First-principles data

crystal  space group  theory  average volume per atom [Å^3/atom]
BaRu2Ge2  Fddd  r²SCAN  21.6